zircon-type HfO4Si, Sn-for-Hf substitution (SnHf), charge +1, spin 1/2, about C1 symmetry, nucleus: Si with 4 O at 1.61 to 1.66 Å, 2.94 Å from the atom with the most spin
functional: HSE06
spin-up minus spin-down electron count in the atom's Voronoi cell: -0.004 electrons
integrated s spin density inside the atomic PAW sphere: -0.001 electrons
net p-electron spin within the atom's projector augmented-wave sphere: -0.003 electrons

monoclinic HfO2 [P21/c], In on Hf's site next to interstitial Li, charge +1, spin 1/2, about C1 symmetry, nucleus: Hf with 7 O at 2.05 to 2.24 Å, 3.56 Å from the atom with the most spin
functional: HSE06
spin-up minus spin-down electron count in the atom's Voronoi cell: -0.006 electrons
atomic d spin population ρ_d (PAW sphere): -0.006 electrons

4H-CSi [P6_3mc], defect pair of a P-for-C substitution and a P-for-Si substitution (PC–PSi), 4H polytype, charge +1, spin 1/2, on the hexagonal site of C and the quasi-cubic site of Si, about Cs symmetry, nucleus: P with 3 C at 1.79 to 1.80 Å and 1 P at 2.20 Å, part of the defect and with the most spin
functional: DD-PBE0 on HSE06 geometries
remark: this charge is never the stable one
spin-up minus spin-down electron count in the atom's Voronoi cell: 0.254 electrons

α-Al2O3 [R-3c], defect pair of a Hf-for-Al substitution and a N-for-O substitution (HfAl–NO), charge -1, spin 1/2, about C1 symmetry, nucleus: Hf with 1 N at 2.05 Å and 5 O at 2.06 to 2.21 Å, part of the defect and with the most spin
functional: DD-PBE0 on HSE06 geometries
spin-up minus spin-down electron count in the atom's Voronoi cell: 0.644 electrons

HfO4Zr [Pc], defect pair of a F-for-O substitution and a Ga-for-Hf substitution (FO–GaHf), polar orthorhombic phase, Hf and Zr in alternate (001) planes, charge -1, spin 1/2, on the O site with 2 Hf and 1 Zr at a mean 2.11 Å, about C1 symmetry, nucleus: Hf with 7 O at 2.04 to 2.26 Å, 3.5 Å from the atom with the most spin
functional: PBEsol on HSE06 geometries
remark: this charge is never the stable one
spin-up minus spin-down electron count in the atom's Voronoi cell: 0.007 electrons

bixbyite In2O3, defect pair of a Ga-for-In substitution and a Ga-for-In substitution (GaIn–GaIn), charge +1, spin 1/2, on the In site with 6 O at a mean 2.18 Å and the In site with 6 O at a mean 2.19 Å, about C1 symmetry, nucleus: Ga with 5 O at 1.90 to 2.06 Å, part of the defect, 2.75 Å from the atom with the most spin
functional: DD-PBE0 on HSE06 geometries
spin-up minus spin-down electron count in the atom's Voronoi cell: -0.005 electrons

O4SiZr [I4_1/amd], defect pair of a P-for-Si substitution and an O monovacancy (PSi–VO), charge 0, spin 1/2, about Cs symmetry, nucleus: Si with 4 O at 1.62 to 1.63 Å, 7.3 Å from the atom with the most spin
functional: r²SCAN on HSE06 geometries
spin-up minus spin-down electron count in the atom's Voronoi cell: 0.002 electrons

quartz (O2Si) [P3_221], defect pair of a C-for-Si substitution and a Hf-for-Si substitution (CSi–HfSi), charge +1, spin 1/2, about C1 symmetry, nucleus: Si with 4 O at 1.59 to 1.68 Å, 1.68 Å from the atom with the most spin
functional: r²SCAN on HSE06 geometries
spin-up minus spin-down electron count in the atom's Voronoi cell: -0.011 electrons

zinc-blende GaP [F-43m], Cd on Ga's site next to Cd on Ga's site, charge -1, spin 1/2, about C2v symmetry, nucleus: P with 3 Ga at 2.33 to 2.35 Å and 1 Cd at 2.53 Å, 3.92 Å from the atom with the most spin, mean of 2 alike
functional: DD-PBE0 on HSE06 geometries
spin-up minus spin-down electron count in the atom's Voronoi cell: 0.117 electrons

cubic O3Y2 [Ia-3], defect pair of an Al-for-Y substitution and an O monovacancy (AlY–VO), charge +1, spin 1/2, on the Y site with 6 O at a mean 2.28 Å, about C1 symmetry, nucleus: Y with 5 O at 2.21 to 2.37 Å, with the most spin
functional: r²SCAN on HSE06 geometries
spin-up minus spin-down electron count in the atom's Voronoi cell: 0.234 electrons

alpha-quartz GeO2 [P3_121], defect pair of an Al-for-Ge substitution and a Hf-for-Ge substitution (AlGe–HfGe), charge 0, spin 1/2, about C1 symmetry, nucleus: Hf with 4 O at 1.91 to 2.03 Å, part of the defect, 2.03 Å from the atom with the most spin
functional: HSE06
remark: HSE06, which gave the structure, may spread the hole too far
spin-up minus spin-down electron count in the atom's Voronoi cell: -0.005 electrons
integrated s spin density inside the atomic PAW sphere: -0.001 electrons
net p-electron spin within the atom's projector augmented-wave sphere: 0.001 electrons
atomic d spin population ρ_d (PAW sphere): -0.009 electrons

AlN, defect pair of a Hf-for-Al substitution and a Sc-for-Al substitution (HfAl–ScAl), charge 0, spin 1/2, about C1 symmetry, nucleus: Hf with 4 N at 2.02 to 2.09 Å, part of the defect, 3.02 Å from the atom with the most spin
functional: DD-PBE0 on HSE06 geometries
spin-up minus spin-down electron count in the atom's Voronoi cell: 0.271 electrons

monoclinic O2Zr, defect pair of a La-for-Zr substitution and a La-for-Zr substitution (LaZr–LaZr), charge -1, spin 1/2, about C1 symmetry, nucleus: La with 7 O at 2.21 to 2.54 Å, part of the defect, 2.54 Å from the atom with the most spin
functional: PBEsol on HSE06 geometries
remark: this charge is never the stable one
spin-up minus spin-down electron count in the atom's Voronoi cell: 0.005 electrons

Si2N2O [Cmc21], Cr on Si's site, charge +1, spin 1/2, about C1 symmetry, nucleus: Si with 1 O at 1.61 Å and 3 N at 1.70 to 1.77 Å, 3.0 Å from the atom with the most spin
functional: DD-PBE0 on HSE06 geometries
spin-up minus spin-down electron count in the atom's Voronoi cell: 0.007 electrons

MgO, defect pair of a F-for-O substitution and a Mg monovacancy (FO–VMg), charge 0, spin 1/2, about C4v symmetry, nucleus: F with 5 Mg at 2.07 to 2.18 Å, part of the defect, 4.31 Å from the atom with the most spin
functional: HSE06
remark: HSE06, which gave the structure, may spread the hole too far
spin-up minus spin-down electron count in the atom's Voronoi cell: 0.000 electrons

Ge, defect pair of In at a substitutional site and a lattice vacancy (InGe–VGe), at the measured lattice, charge 0, spin 1/2, about C2h symmetry, nucleus: Ge with 3 Ge at 2.46 to 2.50 Å and 1 In at 2.87 Å, with the most spin, mean of 2 alike
functional: HSE06
remark: probably depends on the cell's size; sensitive to the k-mesh
spin-up minus spin-down electron count in the atom's Voronoi cell: 0.159 electrons
integrated s spin density inside the atomic PAW sphere: 0.028 electrons
net p-electron spin within the atom's projector augmented-wave sphere: 0.074 electrons